Computed values

Within B3LYP-D4/C-PCM, the first transition state in the aqueous cleavage of the Sn-N bond of Sn(OH)3-NHSn(OH)3 (a cluster model of the oxidised surface of a nitride of Sn) by F⁻ (3 further explicit waters, etchant at 1 mol/L, a path on which the metal first binds the new group; at this point: Sn-F forms) is found to have a distance between the central Sn and the leaving N of 2.195 Å, a magnitude of the imaginary frequency ν‡ of 96 1/cm, a bond-forming Sn–F distance of 2.823 Å and a bond angle between the attacking and departing groups of 92 °.